* Al2PSb (space group P3m1), (11-20) surface, 4.1 Å film: PBE+D3(BJ) ionization potential 5.48 eV